DFT results

Task: estimate the GGA-PBEsol result for Li(Ag) in AgCu7 [#69] (1/4 substitution).
Answer: D(E) averaged from about 0.4 eV below to about 0.4 eV above EF 0.298 states/eV per atom

Q: What does HSE give for Fe(V) in Ba2VS4 [#139] (1/5 substitution)?
A: The D(E) averaged from about 0.4 eV below to about 0.4 eV above EF is 0.331 states/eV per atom, the degree of spin polarisation around EF is 29.07 %, the total spin magnetic moment of the cell is 8.094 μB and the maximum atom-resolved spin moment is 3.944 μB.

Q: What does GGA-PBEsol give for CoPt2Al4 [#10]?
A: The D(E) averaged from about 0.4 eV below to about 0.4 eV above EF is 0.223 states/eV per atom and the ΔE_mix vs. R-3m Pt3Al4 and R-3m Co3Al4 is -12.67 meV/atom.

Task: estimate the SOGGA result for neutral V(Au) (site 1 of 4) in La3Au8Al3 [#2] (28-site supercell).
Answer: D(E) averaged from about 0.4 eV below to about 0.4 eV above EF 0.550 states/eV per atom

Q: What does TASK give for Ga(Si) in TaVSi [#62] (1/8 substitution)?
A: The D(E) averaged from about 0.4 eV below to about 0.4 eV above EF is 0.357 states/eV per atom.

Task: estimate the PBEsol+SOC result for CoNi2InSb [#187].
Answer: D(E) averaged from about 0.4 eV below to about 0.4 eV above EF 0.838 states/eV per atom

Q: What does r²SCAN give for Al(Pd) (site 2 of 2) in D022 NbPd3 (1/27 substitution)?
A: The D(E) averaged from about 0.4 eV below to about 0.4 eV above EF is 0.522 states/eV per atom.

Q: What does r²SCAN give for Cl(S) (next to 1 Hf and 2 V) in a sheet of Hf2VS4Te2 (1/12 substitution)?
A: The D(E) averaged from about 0.4 eV below to about 0.4 eV above EF is 0.255 states/eV per atom, the degree of spin polarisation around EF is 62.76 % and the maximum atom-resolved spin moment is 1.701 μB.

Q: What does HSE give for neutral V(C) (next to 3 Ta and 3 W) in Hf2Ta2WC5 [#166] (40-site supercell)?
A: The D(E) averaged from about 0.4 eV below to about 0.4 eV above EF is 0.205 states/eV per atom.

Task: estimate the HSE result for cubic perovskite BaNbO3 [Pm-3m] (remark: doubtful).
Answer: D(E) averaged from about 0.4 eV below to about 0.4 eV above EF 0.247 states/eV per atom

Task: estimate the r²SCAN+rVV10 result for neutral V(Ir) in Ru2IrCuAl4 [#123] (32-site supercell).
Answer: D(E) averaged from about 0.4 eV below to about 0.4 eV above EF 0.289 states/eV per atom

Task: estimate the GGA-PBEsol result for O(P) in Ni8In2P [#123] (1/4 substitution).
Answer: D(E) averaged from about 0.4 eV below to about 0.4 eV above EF 0.918 states/eV per atom